Simulation summary

At the r²SCAN level, In$_{3}$Sc$_{6}$PN$_{2}$ (C2/m) shows a volume of 18.7 Å³/atom.
According to optB86b-vdW, HgCd$_{4}$S$_{4}$Se (R3m) has a hole mass (harmonic mean over directions) of 0.162 m_e.
According to HSE06, Al$_{7}$InN$_{5}$AsP$_{2}$ (Pm) (uniaxial strain ε = +1% along [010]) has a theoretical band gap of 0.50 eV.
According to GGA-PBEsol, Ga$_{3}$CuIn$_{2}$O$_{6}$ (C2/m) (+3% (001) biaxial strain, out-of-plane dimension fixed) has a density of states within about 0.4 eV of the Fermi level of 0.210 states/eV per atom, an energy relative to the unstrained cell of 19.97 meV/atom and a mean in-plane stress, positive in tension of 8.200 GPa.